crystal	case	functional	remark	result
wz-ZnO(101̄0) surface, modified from bare by replacing O with 2 Cl (4.5 nm⁻²)	recoil ejection of ZnCl from the surface, one trajectory at a recoil energy of 9.182 eV, collective outward-normal kick to ZnCl including bridging ligands, 1 Zn-O, 2 Zn-Cl and 1 Cl-Zn surface bonds, Zn 1.23 Å below the highest atom, 1.34 nm² cell, 0 K, departing species defined as the kicked atoms and any ligands hanging on them, excluding any that split off	r2SCAN molecular dynamics	may be off, as the trajectory didn't conserve energy well	rise of the departing fragment (at 13.92 fs) 0.57 Å; rise of the departing fragment (at 25.36 fs) 1.02 Å; rise of the departing fragment (at 39.53 fs) 1.54 Å; rise of the departing fragment (at 54.44 fs) 2.05 Å; rise of the departing fragment (at 70.87 fs) 2.58 Å; rise of the departing fragment (at 88.06 fs) 3.06 Å
clean Al(100) + 18.9 Cl/nm²	recoil ejection of AlCl2 from the surface, 2.353 eV kick of the AlCl₂ group as a whole away from the surface along its normal, attached through 2 Al-Cl bonds, Al 1.30 Å below the topmost atom, 1.27 nm² cell at 0 K, one trajectory, fragment = kicked atoms with any co-departing ligands, minus dropped ones	r2SCAN molecular dynamics	may be off, as the trajectory didn't conserve energy well	rise of the departing fragment (at 845.45 fs) 3.51 Å; rise of the departing fragment (at 977.91 fs) 4.00 Å
uncovered (1̄11) face of ZrO₂ in the monoclinic phase	recoil ejection of Zr from the surface, kick along the outward normal to the Zr atom, which has 6 Zr-O bonds to the surface and lies 0.90 Å below the highest atom, 1.33 nm² cell at 0 K, one trajectory after a recoil of 18.23 eV, the departing fragment being the kicked atoms with any ligands that hung on them, less any that have broken away	r2SCAN molecular dynamics	-	rise of the departing fragment (at 104.51 fs) 3.51 Å; rise of the departing fragment (at 140.74 fs) 4.02 Å; rise of the departing fragment (at 179.33 fs) 4.51 Å; rise of the departing fragment (at 222.34 fs) 5.04 Å
reconstructed, initially unterminated m-HfO₂(001) with 2 Br substituting for each O (2.8 per nm²)	recoil ejection of HfBr from the surface, E_recoil = 15.04 eV applied to HfBr as a whole along the outward surface normal, 3 Hf-O and 1 Hf-Br surface bonds, Hf 2.47 Å below the topmost atom, 1.06 nm² cell, 0 K, single trajectory, desorbing fragment = kicked atoms and any ligands dragged along, minus those lost	r2SCAN molecular dynamics	may be off, as the trajectory didn't conserve energy well	rise of the departing fragment (at 16.01 fs) 0.53 Å; rise of the departing fragment (at 32.74 fs) 1.02 Å; rise of the departing fragment (at 53.48 fs) 1.54 Å; rise of the departing fragment (at 76.13 fs) 2.01 Å; rise of the departing fragment (at 106.55 fs) 2.51 Å; rise of the departing fragment (at 145.48 fs) 3.02 Å
clean W(110) + 4.7 O/nm²	recoil ejection of WO2 from the surface, single trajectory, E_recoil = 14.04 eV, whole-group kick of WO₂ (shared ligands counted) outward along the normal, 10 W-W + 4 O-W anchoring bonds, W depth 1.15 Å below the highest atom, 0.85 nm² cell at 0 K, departing fragment = kicked atoms + attached ligands − anything broken off	r2SCAN molecular dynamics	-	rise of the departing fragment (at 197.74 fs) 3.52 Å; rise of the departing fragment (at 239.72 fs) 4.03 Å; rise of the departing fragment (at 308.58 fs) 4.82 Å
F-substituted monolayer MoS₂ (8.6 F per nm² on S sites)	recoil ejection of MoF from the surface, one trajectory at a recoil energy of 10.65 eV, collective outward-normal kick to MoF including bridging ligands, 3 Mo-S, 2 Mo-F and 2 F-Mo surface bonds, Mo 1.90 Å below the highest atom, 1.40 nm² cell, 0 K, departing species defined as the kicked atoms and any ligands hanging on them, excluding any that split off	r2SCAN molecular dynamics	-	rise of the departing fragment (at 140.5 fs) 3.54 Å; rise of the departing fragment (at 172.87 fs) 4.03 Å; rise of the departing fragment (at 215.37 fs) 4.51 Å; rise of the departing fragment (at 260.43 fs) 5.01 Å